First-principles data

| compound | symmetry | theory | result | measured |
|---|---|---|---|---|
| Ni2Te3 | R-3 | r²SCAN | density 7.789 g/cm3; mean distance to the closest neighbouring atom 2.600 Å; a-axis lattice constant 6.755 Å; lattice parameter c 16.19 Å; mean Te-site bond distance (CN = 4) 2.616 Å | NiTe1.5 (alloy): density = 7.87 g/cm³ (powder, X-ray density) |
| Au2CdGeTe4 | Amm2 | r²SCAN | density 7.117 g/cm3; mean distance to the closest neighbouring atom 2.699 Å | - |